Calculated properties

r2SCAN+rVV10 gives Cd4(SH)S3Br (space group P21/m) an energy of formation of -0.7 eV per atom.

r2SCAN+rVV10 gives F6O2RuV (space group Amm2) a computed band gap of 1.2 eV.

GGA-PBEsol predicts that chromium germanium carbide MAX phase(10-12) has a surface energy of 1.9 J/m².

r2SCAN+rVV10 predicts that barium monogermanide (space group I41/amd) has a net moment of 0.0 μB per atom.